PET-OMat-S (machine-learned potential) gives Mo2SnB (space group No. 160) a lowest optical-branch frequency at the BZ center (negative for an imaginary mode) of 103.8 cm⁻¹. DFT (PBEsol) gives Pd4NiAuIn6 (space group No. 139) a lowest optical-branch frequency at the BZ center (negative for an imaginary mode) of 15.86 cm⁻¹. PET-MAD-S 1.6+D3(BJ) (machine-learned potential) predicts that ordered ZrS1.5Se0.5 (space group No. 12) has a lowest optical-branch frequency at the BZ center (negative for an imaginary mode) of 52.88 cm⁻¹. DFT (PBEsol) gives Sc3PbO (space group No. 221) a lowest optical-branch frequency at the BZ center (negative for an imaginary mode) of 133.2 cm⁻¹. DFT (PBEsol) gives NaPb2GaO4 (space group No. 121) a lowest optical-branch frequency at the BZ center (negative for an imaginary mode) of 51.13 cm⁻¹. SevenNet-0 (machine-learned potential) gives CsVCl6 (space group R-3m) a lowest optical-branch frequency at the BZ center (negative for an imaginary mode) of -47.41 cm⁻¹. PET-OMAD-S (machine-learned potential) gives Ba2HgP2 (space group No. 36) a lowest optical-branch frequency at the BZ center (negative for an imaginary mode) of 36.48 cm⁻¹. MACE-MPA-0 (machine-learned potential) gives Sr2NiAuAl4 (space group Amm2) a lowest optical-branch frequency at the BZ center (negative for an imaginary mode) of 71.11 cm⁻¹. MACE-MPA-0 (machine-learned potential) gives UPt4B (space group No. 191) a lowest optical-branch frequency at the BZ center (negative for an imaginary mode) of 35.74 cm⁻¹. r2SCAN meta-GGA predicts that ZnSiO3 (space group Ibam) (+2% uniaxial strain along [001], other dimensions held) has a lowest optical-branch frequency at the BZ center (negative for an imaginary mode) of 33.84 cm⁻¹, a one-third of the trace of the high-frequency dielectric tensor of 2.585 and a long-wavelength index of refraction (isotropic average) of 1.608. Measurements on unstrained ZnSiO3 (amorphous) find a refractive index of 1.65 (at 589 nm). SevenNet-0+D3(BJ) (machine-learned potential) predicts that Ba3Sc4O9 (space group R-3) (remark: doubtful) has a lowest optical-branch frequency at the BZ center (negative for an imaginary mode) of 47.74 cm⁻¹. PET-OMat-S (machine-learned potential) predicts that CdTiPt6 (space group No. 123) has a lowest optical-branch frequency at the BZ center (negative for an imaginary mode) of 72.48 cm⁻¹. SevenNet-l3i5 (machine-learned potential) gives KGaSnS4 (space group I-4) a lowest optical-branch frequency at the BZ center (negative for an imaginary mode) of 65.84 cm⁻¹. rVV10 predicts that C8H7Cl4N2O2 (space group No. 11) has a lowest optical-branch frequency at the BZ center (negative for an imaginary mode) of 26.91 cm⁻¹. PET-MAD-S 1.6 (machine-learned potential) gives Ba2MgCdAs4 (space group I-4m2) a lowest optical-branch frequency at the BZ center (negative for an imaginary mode) of -227.0 cm⁻¹. MACE-MPA-0 (machine-learned potential) predicts that KLa2NbO6 (space group No. 146) has a lowest optical-branch frequency at the BZ center (negative for an imaginary mode) of 82.50 cm⁻¹.